crystal, space group, case, functional, remark, result
PdSnTe4 (palladium tin telluride), "C2/m, No. 12", using the PdSnSe4 cell parameters, r²SCAN+D3(BJ), without LO-TO splitting, highest Γ-point phonon frequency 217 cm⁻¹
Al4NP2As, Pmm2, -1% uniaxial strain along [001], LDA, -, calculated direct band gap 0.851 eV
PbZnTe2 (lead zinc telluride), "P3m1, No. 156", -, r²SCAN+rVV10, -, CBM effective mass 0.10 m₀
Sc2MgZn intermetallic, "P4/mmm, No. 123", using the Sc2AgZn cell parameters, r²SCAN, -, phonon resistivity ρph perpendicular to c at T = 300 K 31.87 μΩ·cm; phonon-limited resistivity along the c axis at 300 K 35.64 μΩ·cm; electron-phonon coupling parameter 0.296; 300 K electron mean free path 4.189 nm